Simulation summary

crystal; theory; remark; reaction energy for separately adsorbed reactants and products [eV]
reaction Ru(CH3)Cp(CO)* → Ru(CH3)(Cp)* + CO* on Ru(0001); rev-vdW-DF2; this method puts whole depositions too far uphill; -0.35